DFT results

transition-state theory on r2SCAN+rVV10 gives the reaction O-H* + AlMe3 → O-AlMe2* + CH4 (AlMe3 = trimethylaluminium) at a full inhibitor layer of (dimethylamino)trimethylsilane (bound by SiMe3(NMe2) + H* → SiC3H9* + C2H7N; 2.8 per nm²), less one molecule per cell, on amorphous SiO2 with 4.1 OH per nm² (1.45 nm² cell, gas at 10 Pa) (remark: not checked against measurements; one patch of a glass that a learned potential made; the slab has a lower form; with estimated vibrations) a log₁₀ of the net reaction rate per surface site (s⁻¹) at 150 °C, side reactions ignored of 1.9, a log₁₀ of the net reaction rate per surface site (s⁻¹) at 250 °C, side reactions ignored of 1.1 and a log₁₀ of the net reaction rate per surface site (s⁻¹) at 350 °C, side reactions ignored of 0.7.